Calculations on InHCl (Immm) with DSH yield a computed direct band gap of 4.218 eV.
Calculations on FeZn<sub>5</sub> (R32) with SevenNet-l3i5 (machine-learned potential) (remark: not the ground state) yield a C44 of 27.75 GPa, a Poisson's ratio (Hill) of 0.377, a polycrystalline longitudinal sound velocity of 4.190 km s⁻¹, a v<sub>t</sub> (polycrystal) of 1.863 km s⁻¹ and a Debye temperature Θ<sub>D</sub> from the average sound velocity of 259.6 K.
Calculations on Ca6Ni3Pd2Rh (Immm) with r²SCAN yield a V/N of 20.3 Å³/atom.
Calculations on Mg<sub>3</sub>SnSe<sub>4</sub> (P4/mmm) with r²SCAN yield a lowest Γ-point phonon frequency excluding acoustic modes (imaginary reported as negative) of 52.38 cm^-1.
With r²SCAN, we obtain for LiNbO3-type ZnSnO3 (R3c) (+2% biaxial strain in the (11-20) plane) a ΔE vs. the undeformed cell of 8.312 meV per atom and an average in-plane stress (tensile positive) of 5.772 GPa.
Calculations on NaKInGaF<sub>6</sub> (F-43m) (+4.5% shear, axes [001] and [110]) with HSE06 yield a mean NN distance of 2.135 Å, a shortest Ga–neighbor distance in the first coordination shell of 1.900 Å and a distance from gallium to the furthest atom in its first coordination sphere of 1.907 Å.
Calculations on Fr2Li3IBr4 (Cm) with SOGGA (remark: doubtful) yield a directional harmonic mean hole mass ⟨1/m<sub>h</sub>*⟩⁻¹ of 1.287 m_0.
With GLLB-SC, we obtain for CdZn<sub>2</sub>S<sub>3</sub> (P3m1) (+2.4% biaxial strain parallel to (11-20)) an electron band mass of 0.18 m_0.